## α-cristobalite SiO₂(101) with a single-silanol density of 4.9 nm⁻², reaction O-WCl5* + H2O → O-WCl4(OH)* + HCl (co-reactant's ligand exchange; following O-H* + WCl6 → O-WCl5* + HCl; the grafted W is bonded to one O of the surface), cell area 1.63 nm²
transition-state theory on r2SCAN+rVV10 results
remark: this method missed its lab check on barriers
log10 of the rate of crossing the barrier in s⁻¹ (from the gas at 1 Torr, per free site, 100 °C): -5.1
log10 of the rate of crossing the barrier in s⁻¹ (from the gas at 1 Torr, per free site, 200 °C): -3.7
log10 of the rate of crossing the barrier in s⁻¹ (from the gas at 1 Torr, per free site, 300 °C): -2.8
log10 of the rate of crossing the barrier in s⁻¹ (from the gas at 1 Torr, per free site, 400 °C): -2.1
log10 of the rate constant of crossing the barrier in s⁻¹ (from the adsorbed state, 100 °C): -3.9
log10 of the rate constant of crossing the barrier in s⁻¹ (from the adsorbed state, 200 °C): -0.5

## cubic strontium titanium trioxide, iridium-on-strontium substitution
DD-RSH-CAM results
remark: a further charge may be stable
highest stable charge: 5 e
lowest stable charge: -1 e

## hafnium zirconate [Pc], pair made of a tungsten-on-hafnium substitution and a fluorine-on-oxygen substitution, polar orthorhombic phase, Hf and Zr in alternate (001) planes, charge 0, spin 3/2, on the O site with 2 Hf and 1 Zr at a mean 2.11 Å, about C1 symmetry, nucleus: Zr with 7 O at 2.04 to 2.25 Å, 3.35 Å from the atom with the most spin
HSE06 results
remark: hardly checked against measurements for such a metal; the isotropic part is numerically unsure by about 3 MHz; the isotropic part lacks core polarization
isotropic ⁹¹Zr hyperfine coupling a: -6.38 MHz

## a 5-atom Ag cluster on Rh(111), unreacted with the surface
RPBE results
remark: the same calculation in r2SCAN+rVV10 missed its lab check
energy of the heaped or upright form less the flat-lying form: 0.50 eV